[RPA@r²SCAN] kesterite copper zinc germanium sulfide: formation enthalpy = -0.7 eV atom⁻¹
[HSEsol+SOC] Au3Ag2Sn (R32), on the lattice of Au3In2Sn: density of electronic states g(E) within roughly 0.2 eV on either side of the Fermi level = 0.311 states/eV per atom